- low quartz (SiO$_{2}$), $\mathrm{Va_{O}}$, net spin 1 μB at charge +1 and 0 μB at charge 0, in a metastable form at charge 0: HISS (remark: one charge is never the lowest (negative U); such values missed their lab check) vertical emission energy if radiative (electron capture at charge +1) 1.54 eV, vertical photoionization energy (electron release from charge 0) 4.77 eV, vertical emission energy if radiative (hole capture at charge 0) 4.20 eV, vertical photoionization energy (hole release from charge +1) 7.43 eV